{"formula": "As2 S2 Se1", "sg": "R3̄m", "xc": "HLE17", "calculated smallest direct gap [eV]": 1.148}
{"formula": "In2 Se5", "sg": "Cc", "xc": "HLE16", "calculated smallest direct gap [eV]": 1.697}